DFT results

At the r2SCAN with HSE06 band edges level, a Zn dopant on a Zr site in ZrO2 (zirconia) [P42/nmc, no. 137] shows a ZPL energy for electron capture by the 0 charge state of 3.78 eV, a relaxation energy E_rel (electron capture, initial charge 0) of 3.60 eV, an average phonon energy for electron capture in charge state 0 of 58 meV, a lower bound on the Huang–Rhys factor S for electron capture in charge state 0 of 62.2 and a classical ΔE_b for nonradiative electron capture at charge 0 of 0.00 eV.
According to r2SCAN with HSE06 band edges, As on Ti's site in tetragonal BaTiO3 [P4mm] (remark: the perfect host is probably unstable at 0 K; this method missed its lab check on levels) has a ZPL for capture of a valence-band hole (initial charge state -1) of 2.10 eV, a reorganization energy for hole capture by the q = -1 defect of 0.92 eV, a mean phonon energy of the q → q + 1 hole-capture transition with q = -1 of 76 meV, a lower bound on the HR factor for hole capture at charge -1 of 12.0, a ΔE_b (classical, nonradiative hole capture, q = -1) of 0.38 eV and a FWHM at room temperature of the luminescence from hole capture by a centre of charge -1 of 0.66 eV.
At the DD-RSH-CAM level, an interstitial Zn atom in 2H-tungsten disulfide (remark: a lower state may be missing; this method missed its lab check on levels) shows a ZPL for capture of a valence-band hole (initial charge state 0) of 0.93 eV, a reorganization energy for hole capture by the q = 0 defect of 0.02 eV, a photoluminescence peak energy for radiative recombination of a valence-band hole with the defect in charge state 0 of 0.91 eV and a FWHM at room temperature of the luminescence from hole capture by a centre of charge 0 of 0.08 eV.
At the HSE06 hybrid DFT level, an interstitial Ru atom in Si2ON2 (disilicon dinitride oxide) [Cmc21, no. 36] (remark: a lower state may be missing; this method missed its lab check on levels) shows a ZPL for capture of a valence-band hole (initial charge state 0) of 3.51 eV, a reorganization energy for hole capture by the q = 0 defect of 2.33 eV, a mean phonon energy of the q → q + 1 hole-capture transition with q = 0 of 50 meV, a ΔE_b (classical, nonradiative hole capture, q = 0) of 0.15 eV, a photoluminescence peak energy for radiative recombination of a valence-band hole with the defect in charge state 0 of 1.18 eV and a FWHM at room temperature of the luminescence from hole capture by a centre of charge 0 of 0.93 eV.
At the r2SCAN with HSE06 band edges level, an interstitial Al atom in BN (boron nitride) [F-43m, no. 216] (remark: a lower state may be missing; the guest may have taken a host atom's site) shows a ZPL for capture of a valence-band hole (initial charge state 0) of 3.60 eV, a reorganization energy for hole capture by the q = 0 defect of 1.19 eV, a mean phonon energy of the q → q + 1 hole-capture transition with q = 0 of 109 meV, a lower bound on the HR factor for hole capture at charge 0 of 10.9, a ΔE_b (classical, nonradiative hole capture, q = 0) of 1.22 eV and a FWHM at room temperature of the luminescence from hole capture by a centre of charge 0 of 0.86 eV.
According to r2SCAN with HSE06 band edges, a Sn dopant on an Y site in cubic yttrium oxide [Ia-3, no. 206] (substitutional site 8a, coordination number 6 with O ligands, mean bond length at the site 2.28 Å) (remark: this method missed its lab check on levels) has a ZPL for capture of a valence-band hole (initial charge state -1) of 3.62 eV, a reorganization energy for hole capture by the q = -1 defect of 1.27 eV, a mean phonon energy of the q → q + 1 hole-capture transition with q = -1 of 48 meV, a lower bound on the HR factor for hole capture at charge -1 of 26.5, a ΔE_b (classical, nonradiative hole capture, q = -1) of 1.08 eV and a FWHM at room temperature of the luminescence from hole capture by a centre of charge -1 of 0.68 eV.
According to r2SCAN with HSE06 band edges, In on C's site in 4H-SiC [P63mc] (on the 2b site with 4 Si neighbours at a mean 1.88 Å) (remark: this method missed its lab check on levels) has a ZPL for capture of a valence-band hole (initial charge state -1) of 2.22 eV, a reorganization energy for hole capture by the q = -1 defect of 0.31 eV, a mean phonon energy of the q → q + 1 hole-capture transition with q = -1 of 82 meV, a lower bound on the HR factor for hole capture at charge -1 of 3.8, a ΔE_b (classical, nonradiative hole capture, q = -1) of 2.92 eV and a FWHM at room temperature of the luminescence from hole capture by a centre of charge -1 of 0.39 eV.
According to r2SCAN with HSE06 band edges, a vanadium dopant on a Zn site in wurtzite zinc oxide (remark: an unsure finite-size correction; this method missed its lab check on levels) has a ZPL energy for electron capture by the +3 charge state of 1.54 eV, a relaxation energy E_rel (electron capture, initial charge +3) of 0.86 eV, an average phonon energy for electron capture in charge state +3 of 68 meV, a lower bound on the Huang–Rhys factor S for electron capture in charge state +3 of 12.7, a classical ΔE_b for nonradiative electron capture at charge +3 of 0.13 eV and a full width at half maximum of the emission band at room temperature for electron capture at charge +3 of 0.61 eV.
According to r2SCAN with HSE06 band edges, an interstitial Cr atom in cubic strontium titanate (remark: a lower state may be missing; a charge may not be stable) has a ZPL for capture of a valence-band hole (initial charge state +3) of 1.74 eV, a reorganization energy for hole capture by the q = +3 defect of 0.64 eV, a mean phonon energy of the q → q + 1 hole-capture transition with q = +3 of 58 meV, a ΔE_b (classical, nonradiative hole capture, q = +3) of 0.48 eV and a FWHM at room temperature of the luminescence from hole capture by a centre of charge +3 of 0.50 eV.
According to r2SCAN with HSE06 band edges + a polaron self-interaction correction, B on Zr's site in HfZrO4 [P-1] (an ordered alloy) (remark: this method missed its lab check on levels) has a ZPL energy for electron capture by the 0 charge state of 4.30 eV, a relaxation energy E_rel (electron capture, initial charge 0) of 1.25 eV, an average phonon energy for electron capture in charge state 0 of 59 meV, a lower bound on the Huang–Rhys factor S for electron capture in charge state 0 of 21.1, a classical ΔE_b for nonradiative electron capture at charge 0 of 1.87 eV and a full width at half maximum of the emission band at room temperature for electron capture at charge 0 of 0.71 eV.
At the r2SCAN+rVV10 with HSE06 band edges level, an interstitial Cr atom in As2Se3 (arsenic triselenide) [C2/m, no. 12] (remark: a lower state may be missing; this method missed its lab check on levels) shows a ZPL energy for electron capture by the +3 charge state of 0.69 eV, a relaxation energy E_rel (electron capture, initial charge +3) of 0.13 eV, an average phonon energy for electron capture in charge state +3 of 18 meV, a lower bound on the Huang–Rhys factor S for electron capture in charge state +3 of 7.2, a classical ΔE_b for nonradiative electron capture at charge +3 of 0.60 eV and a full width at half maximum of the emission band at room temperature for electron capture at charge +3 of 0.20 eV.
According to r2SCAN with HSE06 band edges + a polaron self-interaction correction, a Sr dopant on a Si site in beta-silicon nitride [P63/m, no. 176] has a ZPL energy for electron capture by the -1 charge state of 3.14 eV, a relaxation energy E_rel (electron capture, initial charge -1) of 0.85 eV, an average phonon energy for electron capture in charge state -1 of 100 meV, a lower bound on the Huang–Rhys factor S for electron capture in charge state -1 of 8.5, a classical ΔE_b for nonradiative electron capture at charge -1 of 1.56 eV and a full width at half maximum of the emission band at room temperature for electron capture at charge -1 of 0.70 eV.
At the HSE06 hybrid DFT level, a Cr dopant on a Si site in alpha-quartz silica (remark: this method missed its lab check on levels) shows a ZPL for capture of a valence-band hole (initial charge state -1) of 4.63 eV, a reorganization energy for hole capture by the q = -1 defect of 1.44 eV, a mean phonon energy of the q → q + 1 hole-capture transition with q = -1 of 101 meV, a ΔE_b (classical, nonradiative hole capture, q = -1) of 1.76 eV, a photoluminescence peak energy for radiative recombination of a valence-band hole with the defect in charge state -1 of 3.19 eV and a FWHM at room temperature of the luminescence from hole capture by a centre of charge -1 of 0.92 eV.
At the DD-RSH-CAM level, Co on Ga's site in GaAl7N8 [Cm] (an ordered alloy) (remark: this method missed its lab check on levels) shows a ZPL energy for electron capture by the 0 charge state of 3.53 eV, a relaxation energy E_rel (electron capture, initial charge 0) of 0.75 eV, an average phonon energy for electron capture in charge state 0 of 90 meV, a lower bound on the Huang–Rhys factor S for electron capture in charge state 0 of 8.3, a classical ΔE_b for nonradiative electron capture at charge 0 of 2.58 eV and an emission peak energy for radiative electron capture in charge state 0 of 2.78 eV.
At the DD-RSH-CAM level, a Ge dopant on a Ti site in rutile titanium dioxide [P42/mnm, no. 136] (remark: a charge may not be stable) shows a ZPL energy for electron capture by the +1 charge state of 3.24 eV, a relaxation energy E_rel (electron capture, initial charge +1) of 1.56 eV, an average phonon energy for electron capture in charge state +1 of 59 meV, a lower bound on the Huang–Rhys factor S for electron capture in charge state +1 of 26.4, a classical ΔE_b for nonradiative electron capture at charge +1 of 0.46 eV and an emission peak energy for radiative electron capture in charge state +1 of 1.68 eV.
At the r2SCAN with HSE06 band edges level, Rh on Zn's site in ZnInGaO4 [R3m] shows a ZPL energy for electron capture by the +2 charge state of 1.62 eV, a relaxation energy E_rel (electron capture, initial charge +2) of 0.92 eV, an average phonon energy for electron capture in charge state +2 of 68 meV, a lower bound on the Huang–Rhys factor S for electron capture in charge state +2 of 13.5, a classical ΔE_b for nonradiative electron capture at charge +2 of 0.14 eV and a full width at half maximum of the emission band at room temperature for electron capture at charge +2 of 0.63 eV.